First-principles data

Task: estimate the r2SCAN result for Cu<sub>3</sub>VTe<sub>2</sub>Se<sub>2</sub> (Cmm2, no. 35).
Answer: mass per unit volume 5.73 g/cm3, energy above the convex hull of competing phases 2 meV atom⁻¹ and cohesive energy E<sub>c</sub> 3.68 eV/atom

Q: What does r2SCAN give for W<sub>15</sub>Ru<sub>48</sub>Ir (Fmm2, no. 42)?
A: The mass per unit volume is 14.44 g/cm3, the energy above the convex hull of competing phases is 3 meV atom⁻¹, the cohesive energy E<sub>c</sub> is 6.76 eV/atom and the total density of states (TDOS) at E<sub>F</sub> is 0.93 per eV per atom.

Task: estimate the r2SCAN result for CaPt<sub>2</sub>AlSi (P4/nmm, no. 129).
Answer: mass per unit volume 9.00 g/cm3, energy above the convex hull of competing phases 1 meV atom⁻¹, cohesive energy E<sub>c</sub> 5.43 eV/atom and total density of states (TDOS) at E<sub>F</sub> 0.53 per eV per atom

Q: What does r2SCAN give for Mn<sub>6</sub>Ga<sub>2</sub>C (P4/mmm, no. 123)?
A: The mass per unit volume is 6.69 g/cm3, the energy above the convex hull of competing phases is 1 meV atom⁻¹, the cohesive energy E<sub>c</sub> is 3.79 eV/atom and the total density of states (TDOS) at E<sub>F</sub> is 0.50 per eV per atom.

Task: estimate the r2SCAN result for In<sub>2</sub>SeS<sub>2</sub> (Cc, no. 9).
Answer: mass per unit volume 4.43 g/cm3, energy above the convex hull of competing phases 34 meV atom⁻¹ and cohesive energy E<sub>c</sub> 3.35 eV/atom

Q: What does r2SCAN give for Zr<sub>7</sub>VPd<sub>16</sub>Ga<sub>8</sub> (Fm-3m, no. 225) (treated as non-magnetic)?
A: The mass per unit volume is 9.43 g/cm3, the cohesive energy E<sub>c</sub> is 4.84 eV/atom and the total density of states (TDOS) at E<sub>F</sub> is 0.665 per eV per atom.

Q: What does r2SCAN give for LaYO<sub>2</sub>(O<sub>2</sub>) (Cm, no. 8)?
A: The mass per unit volume is 5.71 g/cm3, the energy above the convex hull of competing phases is 28 meV atom⁻¹ and the cohesive energy E<sub>c</sub> is 6.39 eV/atom.

Q: What does r²SCAN+U give for Ba<sub>6</sub>La<sub>2</sub>Fe<sub>4</sub>O<sub>15</sub> (Cc, no. 9)?
A: The mass per unit volume is 5.94 g/cm3 and the energy above the convex hull of competing phases is -13 meV atom⁻¹.

Q: What does r2SCAN give for LaNi3 (R-3m)?
A: The mass per unit volume is 8.70 g/cm3, the energy above the convex hull of competing phases is 7 meV atom⁻¹, the cohesive energy E<sub>c</sub> is 4.73 eV/atom and the total density of states (TDOS) at E<sub>F</sub> is 0.97 per eV per atom.

Q: What does r2SCAN give for Er<sub>3</sub>Fe<sub>4</sub>Ge<sub>4</sub> (Immm, no. 71)?
A: The mass per unit volume is 8.89 g/cm3, the energy above the convex hull of competing phases is 32 meV atom⁻¹ and the total density of states (TDOS) at E<sub>F</sub> is 0.54 per eV per atom.

Q: What does r2SCAN give for Pt<sub>31</sub>ZrS<sub>32</sub> (Imm2, no. 44)?
A: The mass per unit volume is 9.88 g/cm3, the energy above the convex hull of competing phases is 38 meV atom⁻¹, the cohesive energy E<sub>c</sub> is 4.88 eV/atom and the total density of states (TDOS) at E<sub>F</sub> is 0.13 per eV per atom.

Q: What does r2SCAN give for La<sub>3</sub>Mg<sub>4</sub>Si<sub>4</sub> (Immm, no. 71)?
A: The mass per unit volume is 4.14 g/cm3, the energy above the convex hull of competing phases is 58 meV atom⁻¹, the cohesive energy E<sub>c</sub> is 3.90 eV/atom and the total density of states (TDOS) at E<sub>F</sub> is 0.41 per eV per atom.

Q: What does r2SCAN give for Mn<sub>2</sub>NiPtSb<sub>2</sub> (R3m, no. 160)?
A: The mass per unit volume is 9.06 g/cm3, the energy above the convex hull of competing phases is 11 meV atom⁻¹, the cohesive energy E<sub>c</sub> is 4.12 eV/atom and the total density of states (TDOS) at E<sub>F</sub> is 0.31 per eV per atom.

Task: estimate the r2SCAN result for WIr<sub>2</sub>Zn (Pmm2, no. 25).
Answer: mass per unit volume 18.16 g/cm3, energy above the convex hull of competing phases 214 meV atom⁻¹, cohesive energy E<sub>c</sub> 6.04 eV/atom and total density of states (TDOS) at E<sub>F</sub> 0.69 per eV per atom

Q: What does r2SCAN give for La4Au4O11(OH) (P1)?
A: The mass per unit volume is 8.33 g/cm3 and the cohesive energy E<sub>c</sub> is 5.12 eV/atom.

In experiments on Ir3Si2 (hexagonal, P63/mmc), the density is 15.22 g/cm³.
Task: estimate the LDA result for Ir<sub>3</sub>Si<sub>2</sub> (P-3m1, no. 164).
Answer: mass per unit volume 15.24 g/cm3, energy above the convex hull of competing phases -50 meV atom⁻¹ and total density of states (TDOS) at E<sub>F</sub> 0.20 per eV per atom

Q: What does r2SCAN give for Ba2La3Si7 (Cmcm)?
A: The mass per unit volume is 4.80 g/cm3, the energy above the convex hull of competing phases is 67 meV atom⁻¹, the cohesive energy E<sub>c</sub> is 4.66 eV/atom and the total density of states (TDOS) at E<sub>F</sub> is 0.61 per eV per atom.

Q: What does r2SCAN give for LiSr<sub>2</sub>MgSn<sub>2</sub> (P2<sub>1</sub>/c, no. 14)?
A: The mass per unit volume is 4.22 g/cm3, the energy above the convex hull of competing phases is 8 meV atom⁻¹, the cohesive energy E<sub>c</sub> is 2.88 eV/atom and the total density of states (TDOS) at E<sub>F</sub> is 0.48 per eV per atom.

Q: What does BEEF-vdW give for ErNi2Al3 (P6/mmm, No. 191)?
A: The mass per unit volume is 6.37 g/cm3, the energy above the convex hull of competing phases is -10 meV atom⁻¹ and the total density of states (TDOS) at E<sub>F</sub> is 0.38 per eV per atom.

Task: estimate the r2SCAN result for TiV<sub>2</sub>N (I4/mmm, no. 139).
Answer: mass per unit volume 5.78 g/cm3, energy above the convex hull of competing phases -5 meV atom⁻¹, cohesive energy E<sub>c</sub> 5.72 eV/atom and total density of states (TDOS) at E<sub>F</sub> 0.62 per eV per atom

Q: What does r2SCAN give for Y<sub>2</sub>MgIr<sub>2</sub> (Immm, no. 71)?
A: The mass per unit volume is 9.33 g/cm3, the energy above the convex hull of competing phases is -27 meV atom⁻¹, the cohesive energy E<sub>c</sub> is 5.64 eV/atom and the total density of states (TDOS) at E<sub>F</sub> is 0.46 per eV per atom.

Task: estimate the r2SCAN result for Y<sub>2</sub>MgO (R-3m, no. 166).
Answer: mass per unit volume 4.22 g/cm3, energy above the convex hull of competing phases 180 meV atom⁻¹, cohesive energy E<sub>c</sub> 4.69 eV/atom and total density of states (TDOS) at E<sub>F</sub> 0.41 per eV per atom

Q: What does vdW-DF3-opt2 give for Sn2Te3 (R-3m)?
A: The mass per unit volume is 6.55 g/cm3, the energy above the convex hull of competing phases is 33 meV atom⁻¹ and the total density of states (TDOS) at E<sub>F</sub> is 0.48 per eV per atom.

Q: What does PBEsol give for Zn<sub>8</sub>Ti<sub>7</sub>SiN<sub>16</sub> (P1, no. 1)?
A: The mass per unit volume is 4.96 g/cm3 and the energy above the convex hull of competing phases is 35 meV atom⁻¹.